When SnGe3O4 (space group P1) is calculated with r2SCANh (remark: doubtful: it includes the strain energy of another functional's geometry), the alloy formation enthalpy from the Pca21 parent compounds GeO and SnO is -8.032 meV atom⁻¹.